Computed values

| Formula | System | Theory | Remark | Result |
|---|---|---|---|---|
| BH3 adsorbed on Mo(110) precovered with 10.7 F per nm² | 1.12 nm² cell | rev-vdW-DF2 | this method missed its lab check on clean surfaces; the layer rearranges into a higher form than its reference, and a lower one may exist; the layer has a lower arrangement that the search missed | adsorption energy ΔE$_{ads}$ (exothermic negative) -2.53 eV; change in adsorption energy relative to the clean surface (positive = weaker binding) 0.44 eV |
| Si | complex formed by Cl in an interstitial position and a single vacancy, in its lowest form at each charge | DD-r²SCAN | the spin is unsure | lowest principal elastic dipole moment at charge +1 and E$_F$ = E$_v$ (positive sign: defect expands the lattice) 2.7 eV; P$_2$ (principal elastic dipole components ordered P$_1$ ≤ P$_2$ ≤ P$_3$, positive = expansive), q = +1, E$_F$ = E$_{VBM}$ 7.5 eV; maximum principal elastic dipole, charge +1, E$_F$ − E$_{VBM}$ = 0 (positive for expansion) 10.0 eV |
| an adlayer of Me-amd on Ni/Si-terminated NiSi(010) (axes b < a < c) | 1.73 nm² cell, Me-amd: N,N'-dimethylacetamidinate | optB88-vdW//rev-vdW-DF2 | not checked against measurements | coverage-dependent average formation energy per adsorbate, θ = 0.6 nm⁻², relative to CH$_4$, NH$_3$ and H$_2$ in the gas phase 2.01 eV; coverage-dependent average formation energy per adsorbate, θ = 1.2 nm⁻², relative to CH$_4$, NH$_3$ and H$_2$ in the gas phase 2.12 eV; coverage-dependent average formation energy per adsorbate, θ = 1.7 nm⁻², relative to CH$_4$, NH$_3$ and H$_2$ in the gas phase 2.23 eV; coverage-dependent average formation energy per adsorbate, θ = 2.3 nm⁻², relative to CH$_4$, NH$_3$ and H$_2$ in the gas phase 2.33 eV; coverage-dependent average formation energy per adsorbate, θ = 2.9 nm⁻², relative to CH$_4$, NH$_3$ and H$_2$ in the gas phase 2.42 eV; coverage-dependent average formation energy per adsorbate, θ = 3.5 nm⁻², relative to CH$_4$, NH$_3$ and H$_2$ in the gas phase 2.68 eV |
| perovskite BaTiO3 with 2 Hf for Ti in 8 formula units | one quasi-random cell, stress-free, space group Cm | DFT-PBEsol | not checked against measurements | lowest Γ-point optical phonon frequency (40-atom cell, no LO-TO splitting) 88 1/cm; highest Γ-point optical phonon frequency (40-atom cell, without LO-TO splitting) 825 1/cm |